θ-TaN(0001), with a full layer of NH in the places of the next N, surface N atom (bonded to 3 Ta, and to Si of the adsorbate; 0.1 Å above the adsorbate-free surface's top heavy atom) beside the adsorbed product of the step N-H* + SiMe3(NMe2) → N-SiMe3* + HNMe2, coverage 1.12 per nm² by r2SCAN+rVV10 (remark: an idealized termination; the program warned about the relaxation's electronic state; the product may have lower forms) → N-Ta bond distance 2.14 Å, substrate–adsorbate bond distance d(N–Si) 1.73 Å
4H-silicon carbide, complex formed by S replacing C and vanadium replacing Si, S = 1/2 defect in 4H, Q = +2, occupying C_k and Si_k, ~Cs symmetry by DD-PBE0 on HSE06 geometries → total spin population on the C atoms 0.01 electrons, total spin population on the S atoms 0.01 electrons, total spin population on the Si atoms 0.05 electrons, total spin population on the V atoms 0.93 electrons
second transition state in the aqueous cleavage of the Ge-O bond of Ge(OH)F2-OSiH3 (a cluster model of SiGe's oxide) by H3PO4, 3 further explicit waters, etchant at 1 mol/L, associative path; at this point: Ge-O forms by B3LYP-D4/C-PCM → r(Ge–O_leaving) 1.810 Å, magnitude of the imaginary frequency ν‡ 56 cm^-1, bond-forming Ge–O distance 2.973 Å, forming bond–leaving group bond angle 73 °
GaAs(110), with one OH on each top Ga and one H on each top As, adsorbed product of the step O-H* + SiH3(NiPr2) → O-SiH3* + HNiPr2, coverage 0.74 per nm² by r2SCAN on r2SCAN+rVV10 geometries (remark: the surface is metastable, as it has a lower form; the product may have lower forms) → adsorbate-induced VL shift vs. the surface before adsorption 0.08 eV
the aqueous cleavage of the Ge-Se bond of GeH2(OH)-SeGeH3 (a cluster model of GeSe) by acid hydrolysis with H3O⁺, 3 further explicit waters, etchant at 1 mol/L, associative path by r2SCAN-D4/SMD//B3LYP-D4 (remark: this method missed its lab check; the change with temperature is unreliable; probably too high, as the hydronium must stay beside the bond) → log10 of the Eyring rate constant per bond (s⁻¹) at 80 °C and 1 M etchant -3.5, log10 of the Eyring rate constant per bond (s⁻¹) at 160 °C and 1 M etchant -2.3
amorphous SiO2 with 1.4 free OH per nm², ligand transfer O* + SiF4 → O-SiF3* + F*, which hands F to a top Si atom (originally bonded to 4 O), 1.45 nm² cell by transition-state theory on ωB97M-V//r2SCAN+rVV10 with a CCSD(T) cluster correction (remark: not checked against measurements; one patch of a glass that a learned potential made; the site is in a strained three-membered ring; the surface is metastable, as it has a lower form) → log10 of the rate per empty site in s⁻¹ for gas-phase reactant at 1 Torr crossing the barrier at 150 °C -8.0, log10 of the rate per empty site in s⁻¹ for gas-phase reactant at 1 Torr crossing the barrier at 250 °C -6.2, log10 of the rate per empty site in s⁻¹ for gas-phase reactant at 1 Torr crossing the barrier at 350 °C -5.1, log10 k (k in s⁻¹) at 150 °C, starting from the adsorbed state -2.2, log10 k (k in s⁻¹) at 250 °C, starting from the adsorbed state 0.4, log10 k (k in s⁻¹) at 350 °C, starting from the adsorbed state 2.2
amorphous indium gallium zinc oxide with an atomic ratio of In:Ga:Zn = 5:1:3, O atom (bonded to 1 In, 1 Ga and 2 Zn; 2.51 Å from the defect) at an O vacancy holding one H (charge -1; as H on metal; the missing O was bonded to 1 In, 1 Ga and 1 Zn; nearest metals Zn at 1.5 Å, In at 2.1 Å, Ga at 2.5 Å, Zn at 3.3 Å and Zn at 3.4 Å) by r2SCAN meta-GGA (remark: not checked against measurements; a learned potential made the glass; it may ionize in a larger cell; metals trap two of the electrons, and in HSE06 such forms are almost never as stable as charge +1; without the cell's charged background, about 0.2 eV higher per unit of positive charge; with the core hole its sign may differ) → initial-state O 1s binding energy relative to the average for oxygen in the defect-free film -0.41 eV, initial-state ΔBE(O 1s) vs. the same atom without the defect -0.22 eV
SrZrO3/BaZrO3 superlattice (perovskite structure, (111) orientation), 1 and 1 cation planes in turn, stress-free, space group Pmn21, pseudocubic axes a ≤ b ≤ c, single domain at 0 K and fixed strain by DFT-LDA (remark: not checked against measurements; the cell is polar, so this may be a frozen ferroelectric's response) → lowest principal value of the static dielectric constant κ 33.1, middle eigenvalue of the static dielectric tensor 37.4, largest principal static dielectric constant 40.6
Ru(acac)2(CO)2 adsorbed on Al/Ru-terminated RuAl(110), acac: acetylacetonate by rev-vdW-DF2 → r_max(C–C), adsorbate-internal bonds 1.51 Å, maximum Ru-O bond length within the adsorbate 2.13 Å, maximum C-O bond length within the adsorbate 1.41 Å, intra-adsorbate C–H bond length 1.20 Å, maximum Ru-C bond length within the adsorbate 2.05 Å
amorphous Ga-Zn oxide (Ga:Zn = 1:2), O atom (neighbours Ga at 1.82 Å (which has 4 O), Zn at 1.95 Å (4 O), Zn at 1.96 Å (4 O)), defect-free, quenched sample 5, 1 eV broadening, energy scale calibrated to ZnO's measured peak by r2SCAN with a full core hole (remark: such values missed their lab check; a learned potential made the glass) → O K-edge absorption threshold (taken at a cross-section of 0.25 Mb) 532.30 eV, center of gravity of the O K-edge absorption from 528 to 548 eV 538.56 eV, photon energy of the 1st of 2 absorption maxima at the oxygen K edge 534.2 eV, O K-edge photoabsorption peak location (no. 2 of 2) 541.3 eV
adsorbed Ga monomer on Si(100)-(2×1) with one H at each end of every surface dimer by transition-state theory on HSE06//r2SCAN+rVV10 with r2SCAN+rVV10's prefactor (remark: the same calculation in r2SCAN+rVV10 missed its lab check on barriers; only a scale, as the barrier is under 3 kT) → surface-diffusion hop rate per path, lowest-barrier direction, 250 °C 1.6e+11 s⁻¹, surface-diffusion hop rate per path, lowest-barrier direction, 400 °C 2.7e+11 s⁻¹
a-In-Ga-O (cation ratio In:Ga = 2:1), O atom (bonded to 2 In and 1 Ga; 3.52 Å from the defect) at an O vacancy holding one H (charge +1; as H on metal; the missing O was bonded to 3 In and 1 Ga; nearest metals In at 2.2 Å, In at 2.2 Å, In at 2.2 Å, Ga at 2.3 Å and Ga at 4.0 Å) by HSE06 on r2SCAN geometries (remark: such values missed their lab check; a learned potential made the glass) → ¹⁷O QCC (C_Q) 5.31 MHz
P21/c Hf0.5Zr0.5O2 with 12.5% of the cations replaced by Al and 6.25% by Mo, stress-free, Hf13Zr13Al4Mo2O64 SQS supercell, one configuration by DFT (PBEsol) (remark: not checked against measurements) → short lattice constant of the pseudocubic cell 5.066 Å, intermediate pseudocubic lattice parameter 5.103 Å, pseudocubic long-axis length 5.298 Å
gaseous Ni(CO)3(CNMe), name: tricarbonyl(methyl isocyanide)nickel by ωB97M-V//ωB97X-D3(BJ) (remark: not checked against measurements; the double hybrid and the other functionals disagree) → adiabatic electron affinity (anion is a weakly bound complex of fragments) 0.20 eV
clean (110) face of AlSb, reaction Al(CH3)3(g) → Al(CH3)2* + CH3* (dissociative adsorption; Al(CH3)2 goes to the Sb atom and CH3 to the Al atom) at two bonded surface atoms (bare Al and bare Sb), 1.61 nm² slab cell by r2SCAN+rVV10 (remark: this method missed its lab check on barriers) → ΔE‡ (from the adsorbed state) 0.17 eV, apparent activation energy (TS relative to the separated reactants) -1.04 eV, activation energy of the reverse reaction 0.33 eV
the aqueous cleavage of the Ti-O bond of Ti(OH)3-OTi(OH)3 (a cluster model of TiO2) by HF, 1 further explicit water, etchant at 1 mol/L, a path on which the metal first binds the new group by r2SCAN-D4/SMD//B3LYP-D4 (remark: this method missed its lab check; the metal has fewer neighbors than in many solids, so may react far more easily than its film; the metal may hold too few waters; ωB97M-V's barriers on metals are below measured ones; forms with a further bridge, which can be much lower, were left out) → largest free energy barrier at 25 °C measured from the reactants or any preceding minimum 62.8 kJ mol⁻¹, log10 of the Eyring rate constant per bond (s⁻¹) at 25 °C and 1 M etchant 1.8
a-Ga-Zn-O (cation ratio Ga:Zn = 2:1), O atom (bonded to 2 Ga and 1 Zn; 2.34 Å from the defect) at interstitial H (charge -1; as a hydroxyl; nearest metals Ga at 2.4 Å, Ga at 2.6 Å, Ga at 2.9 Å, Zn at 3.0 Å and Ga at 3.1 Å) by r2SCAN meta-GGA (remark: not checked against measurements; a learned potential made the glass; metals trap two of the electrons; without the cell's charged background, about 0.2 eV higher per unit of positive charge; with the core hole its sign may differ) → initial-state O 1s binding energy relative to the average for oxygen in the defect-free film -0.08 eV, initial-state ΔBE(O 1s) vs. the same atom without the defect -0.65 eV
germanium (Ge) in #227, ordered substitutional alloy with P occupying 1/16 of the Ge sites, Ge15P (R3m), uncharged cell, stretched in the [111] direction with all other strains free to relax by r2SCAN meta-GGA → length of the most stretched Ge–P bond at 12.5% tensile strain 2.870 Å, length of the most stretched Ge–P bond at 15% tensile strain 3.009 Å, length of the most stretched Ge–P bond at 17.5% tensile strain 3.191 Å, length of the most stretched Ge–P bond at 20% tensile strain 3.432 Å
Ir diffusion along the coincidence interface of Rh(111) with Al-terminated α-Al2O3(0001), matched at 3:1 surface cells, rotated by 30°, Al2O3 strained by -2.2% and -2.2% by r2SCAN meta-GGA (remark: this method missed its lab check; an idealized interface; the cell's two interfaces act on each other across the thin layer) → segregation energy, E_seg, with respect to the most stable bulk site in Rh (negative for attraction) -0.05 eV
a-In-Zn-O (cation ratio In:Zn = 1:3), O atom (bonded to 1 In and 3 Zn; 1.96 Å from the defect) at two interstitial H from a split H2 (charge 0; as one H on metal and a hydroxyl; the metals nearest to either H are Zn at 1.6 Å, Zn at 1.7 Å, Zn at 2.5 Å, Zn at 2.5 Å and In at 2.7 Å) by LAK on r2SCAN geometries (remark: such values missed their lab check; a learned potential made the glass; includes a lasting rearrangement of the glass) → ¹⁷O QCC (C_Q) 4.36 MHz
amorphous indium gallium zinc oxide with an atomic ratio of In:Ga:Zn = 2:1:2, O atom (bonded to 2 In and 1 Zn; 3.06 Å from the defect) at an O vacancy holding two H (charge +2; as one H on metal and a hydroxyl; the missing O was bonded to 3 In and 1 Zn; nearest metals Zn at 1.9 Å, In at 2.1 Å, In at 2.2 Å, Ga at 3.7 Å and In at 3.8 Å) by HSE06 on r2SCAN geometries (remark: such values missed their lab check; a learned potential made the glass) → ¹⁷O QCC (C_Q) 4.19 MHz
zirconium silicate (ZrSiO4) in #141, N(O), spin state with total moment 1 μB for defect charge +2 and 0 μB for defect charge +1, metastable form of the defect at charge +1 by r2SCAN + one-dimensional multiphonon theory with HSE06 coupling (remark: one charge is never the lowest (negative U); the same atoms are lower as another defect; from an extrapolated curve; such values missed their lab check badly, and real capture can be far faster) → σ_p (direct multiphonon, 300 K, q = +1) 6.8e-19 cm²
restructured, hydroxylated tetragonal-phase SrTiO3(001) slab, SrO-terminated, with OH bridging pairs of Sr and lattice OH, with 3.3 HF per square nanometre adsorbed, lateral cell area of 1.21 nm² by r2SCAN+rVV10 → mean QTAIM (Bader) atomic charge of added H bonded to 1 O 0.65 e, ⟨d(H–O)⟩ for added H bonded to 1 O 0.991 Å
first transition state in the aqueous cleavage of the Ge-Ge bond of GeH3-GeH3 (a cluster model of germanium) by NH2O⁻, 3 further explicit waters, etchant at 1 mol/L, direct path with no adduct; at this point: Ge-O forms and Ge-Ge breaks by ωB97M-V/SMD//B3LYP-D4 (remark: the vibrations don't confirm a saddle) → Ge-Ge Wiberg bond order (bond to the leaving group) 0.11, q_IAO(central Ge) 0.76 e, IAO charge q(Ge) of the leaving atom -0.43 e, Wiberg bond index of the forming Ge–O bond 0.63